{"formula": "hexagonal GaN", "case": "W incorporated on the Ga sublattice, defect charge of +3", "xc": "DFT (r2SCAN)", "remark": "such values missed their lab check, which had only other elements", "initial-state Ga 2p core-level binding-energy shift relative to the perfect crystal, averaged over 12 atoms 3.3 Å from the defect center [eV]": 1.40}
{"formula": "InGaZnO4", "sg": "P2/m", "case": "Ga-Mg pair (Ga(Zn)–Mg(Zn)), host with row-type Ga–Zn order, defect in charge state q = +1", "xc": "DFT (r2SCAN)", "remark": "such values missed their lab check, which had only other elements", "initial-state Ga 2p core-level binding energy shift relative to the pristine crystal for an atom 1.7 Å from the defect center [eV]": 0.61, "initial-state Ga 2p core-level binding energy shift relative to the pristine crystal for an atom 2.8 Å from the defect center [eV]": 0.56, "initial-state Zn 2p BE shift vs. pristine bulk (one atom at 3.6 Å from the defect center, lower-valued of 2 distinct environments there) [eV]": 0.36, "initial-state chemical shift of the zinc 2p binding energy, referenced to the perfect lattice, for the atom with the higher value of 2 distinct kinds lying 3.6 Å from the centre of the defect [eV]": 0.47, "initial-state Ga 2p BE shift vs. pristine bulk (one atom at 4.3 Å from the defect center, lower-valued of 2 distinct environments there) [eV]": 0.29, "initial-state chemical shift of the gallium 2p binding energy, referenced to the perfect lattice, for the atom with the higher value of 2 distinct kinds lying 4.3 Å from the centre of the defect [eV]": 0.50}
{"formula": "zinc-blende GaAs", "sg": "F-43m", "case": "interstitial O atom, defect charge of 0", "xc": "DFT (r2SCAN)", "remark": "such values missed their lab check, which had only other elements; one k-point can split like atoms by about 0.3 eV", "initial-state Ga 2p core-level binding energy shift relative to the pristine crystal for an atom 1.8 Å from the defect center [eV]": -0.75, "initial-state Ga 2p core-level binding energy shift relative to the pristine crystal for an atom 3.0 Å from the defect center [eV]": -0.17, "initial-state Ga 2p core-level binding energy shift relative to the pristine crystal for an atom 3.1 Å from the defect center [eV]": -0.17, "initial-state Ga 2p BE shift vs. pristine bulk (one atom at 3.6 Å from the defect center, lower-valued of 2 distinct environments there) [eV]": -0.09, "initial-state chemical shift of the gallium 2p binding energy, referenced to the perfect lattice, for the atom with the higher value of 2 distinct kinds lying 3.6 Å from the centre of the defect [eV]": 0.04, "initial-state Ga 2p core-level binding energy shift relative to the pristine crystal for an atom 3.7 Å from the defect center [eV]": 0.04}